DFT results

IrAl (CsCl prototype), Σ3 (111)[11̄0] symmetric tilt grain boundary, Sn on Al site, one solute atom per 0.62 nm² | DFT (PBEsol) (remark: not checked against measurements) | lowest segregation energy, referenced to a substitutional site in bulk IrAl (negative values favour segregation) -2.43 eV
o-hafnia [Pca2₁], F_O-Ti_Hf associate, charge -1, spin 1, on the O site with 3 Hf at a mean 2.10 Å, about C1 symmetry, nucleus: O with 3 Hf at 2.10 to 2.16 Å and 1 Ti at 2.16 Å, 2.16 Å from the atom with the most spin | hybrid DFT (HSE06) (remark: the electron may be partly the host's own) | smallest-magnitude principal value of the ¹⁷O hyperfine tensor 1.47 MHz | oxygen-17 hyperfine interaction tensor eigenvalue with the middle absolute value 2.18 MHz | ¹⁷O HFC principal value Aii (greatest in magnitude) 3.48 MHz | core-polarization contribution to the ¹⁷O isotropic hyperfine coupling constant 0.31 MHz